| crystal | space group | theory | heat of formation [eV per atom] |
|---|---|---|---|
| Sc4Mo12N21 | Cm, #8 | DFT-PBEsol | -0.97 |
| Cs2Zr27Bi18N18 | P3m1, #156 | DFT-r2SCAN | -1.19 |
| MoTe | P6_3/m, #176 | DFT-r2SCAN | -0.26 |
| PdInTe4 | P2/m | r2SCAN+rVV10 | -0.30 |
| ZnTa2N4 | Fd-3m | DFT-r2SCAN | -0.99 |
| Ra2InNbO6 | Fm-3m, #225 | DFT-r2SCAN | -2.82 |
| CsCu6O8 | C2/m | DFT-r2SCAN | -0.69 |
| TiV2Ru2 | I4/mmm, #139 | DFT-r2SCAN | -0.52 |
| Ca2Y2HfSi3O13 | P2_1/m, #11 | DFT-r2SCAN | -3.49 |
| Sr8Bi3SbTe2 | P1, #1 | r2SCAN+rVV10 | -1.43 |
| Ca8PdGe11O32 | C2/m | DFT-HSE06 | -2.15 |
| wurtz-stannite Li2CdGeO4 | - | HSEsol | -1.87 |
| YPd3Be2 | P6/mmm | DFT-r2SCAN | -0.71 |
| K4CuAgBi2 | C2/m, #12 | r2SCAN+rVV10 | -0.34 |
| BaSrBi6 | P4/mmm | r2SCAN+rVV10 | -0.53 |
| NaNi34Zn23GaGe5 | Cmmm | DFT-r2SCAN | -0.22 |